At the r2SCAN+U level, PbMn(SO4)2 (P4_32_12) shows a gap slope with pressure of 20.2 meV/GPa, a calculated gap slope with log volume of -1.45 eV, a calculated least direct gap slope with log volume of -1.33 eV, a log moment slope with log volume of 0.02 and a hydrostatic bulk modulus of 71.7 GPa.